Simulation summary

r²SCAN predicts that the La-Ru-Zn compound LaRuZn$_{2}$ in #11 has an interband contribution to ε$_{2}$ at 0.5 eV of 81, an interband contribution to ε$_{2}$ at 0.75 eV of 54, an interband contribution to ε$_{2}$ at 1 eV of 36, an interband contribution to ε$_{2}$ at 1.25 eV of 27, an interband contribution to ε$_{2}$ at 1.5 eV of 25 and an interband contribution to ε$_{2}$ at 2 eV of 18.
HSE06 gives C$_{14}$H$_{14}$Cu$_{2}$I$_{2}$N$_{4}$ in #15 a theoretical electronic band gap of 2.10 eV.
r²SCAN+rVV10 gives SrLaAgSeS$_{2}$ in #63 an average electron effective mass of 1.10 m0.
r²SCAN+rVV10 predicts that cesium beryllium uranium sulfide (CsBeUS$_{4}$) in #11 has a m$_{h}$* along b of 0.29 m0 and a hole mass along the a-axis of 0.65 m0.
r²SCAN predicts that Mn2Ni3Si in P63/mmc has a ρλ product along the least favorable axis of 20.0 ×10⁻¹⁶ Ω m².
r²SCAN predicts that the Ca-Au-Ga compound CaAu$_{5}$Ga$_{2}$ in #71 has a mean Bader effective charge Q$_{B}$ of Ca of 1.50 e, a mean Bader effective charge Q$_{B}$ of Au of -0.55 e and a mean Bader effective charge Q$_{B}$ of Ga of 0.62 e.
r²SCAN+rVV10 gives PbEu2SnTe4 in P4/mmm a magnetic moment of 0.00 μ_B/atom.
r²SCAN gives the Ba-Ag-Au compound Ba$_{6}$Ag$_{5}$Au in #65 a 450 nm reflectance of 50 %, a 550 nm reflectance of 35 %, a 633 nm reflectance of 24 % and a 650 nm reflectance of 24 %.
r²SCAN+rVV10 gives NaNdSeS in #160 an electron DOS effective mass of 1.3 m0, an effective density of states for electrons at T = 300 K of 3.6e+19 per cm³, an E$_{CB2}$ − E$_{CB1}$ of 2.47 eV, an effective mass (holes) of 1.2 m0, a hole density-of-states effective mass of 2.1 m0 and a N$_{V}$ (300 K) of 7.6e+19 per cm³.
r²SCAN+rVV10 gives sodium platinum antimonide (Na$_{3}$PtSb$_{2}$) in #71 a real dielectric function ε$_{1}$(633 nm) of 10 and an imaginary part of the dielectric constant at a wavelength of 633 nm of 9.0.
r²SCAN predicts that Li$_{2}$HPO$_{4}$ in #31 has an average Bader volume of Li of 3.1 Å^3, an average Bader volume of H of 2.2 Å^3, an average Bader volume of P of 2.8 Å^3 and an average Bader volume of O of 16.9 Å^3.
r²SCAN predicts that the La-In-Al compound La$_{3}$In$_{2}$Al$_{4}$ in #12 has a real dielectric function ε$_{1}$(633 nm) of 3.2 and an imaginary part of the dielectric constant at a wavelength of 633 nm of 16.
r²SCAN+rVV10 predicts that the La-Pd-Bi compound La$_{4}$Pd$_{3}$Bi$_{8}$ in #115 has a shortest Pd–Bi bond length of 2.73 Å, a shortest La–Pd bond length of 3.23 Å and a distance between nearest bismuth atoms of 3.29 Å.
r²SCAN gives copper gold germanide (Cu$_{2}$Au$_{6}$Ge) in #12 an elastic stiffness C11 of 150 GPa, an elastic stiffness C12 of 138 GPa, an elastic stiffness C13 of 119 GPa, an elastic stiffness C22 of 173 GPa, an elastic stiffness C23 of 131 GPa and an elastic stiffness C33 of 155 GPa.
r²SCAN predicts that Zr2AgAu in P4mm has a theoretical E$_{g}$ (with SOC) of 0.00 eV.
r²SCAN gives nickel boride (Ni$_{4}$B$_{3}$) in #15 an elastic stiffness C44 of 67.9 GPa, an elastic stiffness C55 of 100 GPa, an elastic stiffness C66 of 130 GPa, an elastic stiffness C15 of 22.2 GPa, an elastic stiffness C25 of -39.0 GPa and an elastic stiffness C35 of -13.1 GPa.
r²SCAN+rVV10 predicts that C16H14FeN6S4 in P-1 has a formation energy relative to the convex hull of 221 meV/atom, a cohesive energy E$_{c}$ of 4.93 eV per atom and a density ρ of 1.63 g/cc.
r²SCAN+rVV10 gives C$_{13}$H$_{14}$Br$_{2}$Ti in #15 a B/G ratio of 2.35, a longitudinal sound velocity v$_{L}$ of 3.02 km/s, a S-wave velocity V$_{S}$ of 1.57 km/s, a mean sound speed of 1.76 km/s, a Debye temperature T$_{D}$ of 240 K and a κ$_{ph}$,min of 0.72 W/m·K.
r²SCAN+rVV10 predicts that InSn(BF$_{4}$)F$_{2}$ in #5 has a per-atom electron population of the occupied Sn(5p) states of 0.9, a mean energy of the filled tin 5p states measured from the valence band edge of -3.65 eV, a per-atom electron population of the occupied B(2p) states of 0.8, a mean energy of the filled boron 2p states measured from the valence band edge of -7.53 eV, a per-atom electron population of the occupied F(2p) states of 5.5 and a mean energy of the filled fluorine 2p states measured from the valence band edge of -4.97 eV.
r²SCAN predicts that YTiFe4 in F-43m has a mean atomic volume of 15.1 Å³ per atom.
r²SCAN gives calcium palladium antimonide (Ca$_{2}$Pd$_{6}$Sb$_{3}$) in #189 an interband contribution to ε$_{2}$ at 0.5 eV of 42, an interband contribution to ε$_{2}$ at 0.75 eV of 41, an interband contribution to ε$_{2}$ at 1 eV of 29, an interband contribution to ε$_{2}$ at 1.25 eV of 32, an interband contribution to ε$_{2}$ at 1.5 eV of 26 and an interband contribution to ε$_{2}$ at 2 eV of 19.
r²SCAN predicts that the Th-Tc-In compound Th$_{6}$TcIn$_{2}$ in #189 has a per-atom electron population of the occupied In(5s) states of 1.1, a band center ε_5s − E$_{F}$ of occupied In states of -5.53 eV, a per-atom electron population of the occupied In(5p) states of 2.0 and a band center ε_5p − E$_{F}$ of occupied In states of -1.69 eV.
r²SCAN+rVV10 gives sodium protactinium arsenide (NaPaAs$_{2}$) in #166 a mean atomic volume of 25.8 Å³ per atom.
r²SCAN gives Pb$_{3}$(SeO$_{3}$)$_{2}$Cl$_{2}$ in #15 a band gap pressure coefficient of -98.0 meV/GPa, a theoretical volume deformation potential of the band gap a$_{V}$ of 2.67 eV, a theoretical V(∂E$_{g}$^dir/∂V) of 2.67 eV and a hydrostatic bulk modulus of 27.3 GPa.
r²SCAN gives ZnGaAl2 in P4/mmm a per-atom electron population of the occupied Al(3p) states of 2.3 and a band center ε_3p − E$_{F}$ of occupied Al states of -4.63 eV.
r²SCAN gives the Mg-Mn-Sn compound MgMnSn in #62 a mean Bader effective charge Q$_{B}$ of Mg of 1.54 e, a mean Bader effective charge Q$_{B}$ of Mn of 0.26 e and a mean Bader effective charge Q$_{B}$ of Sn of -1.80 e.
HSE06 gives ordered Hg$_{0.5}$Zn$_{0.5}$S in #115 a theoretical direct gap E$_{g}$^dir of 1.54 eV, a theoretical E$_{g}$ (with SOC) of 1.53 eV and a theoretical direct band gap with SOC of 1.53 eV.
r²SCAN gives gadolinium rhenium boride (Gd$_{2}$Re$_{3}$B$_{6}$) in #15 a D(E$_{F}$) with spin-orbit interaction of 0.37 per eV per atom.
r²SCAN predicts that the Ba-Pd-Ag compound Ba$_{8}$Pd$_{2}$Ag in #12 has a saturation magnetization of 0.015 T and a spin polarization at the Fermi level of 3 %.
r²SCAN gives Co5Ni3 in Cmmm a distance between nearest nickel atoms of 2.43 Å and a distance between nearest cobalt atoms of 2.45 Å.
r²SCAN predicts that (H$_{3}$O)$_{2}$KAlF$_{6}$ in #205 has an average electron effective mass of 0.57 m0.
r²SCAN gives Hf3Ag2In3 in Immm a shortest Ag–In bond length of 2.91 Å, a shortest Hf–Ag bond length of 2.94 Å, a distance between nearest hafnium atoms of 3.10 Å and a shortest Hf–In bond length of 3.12 Å.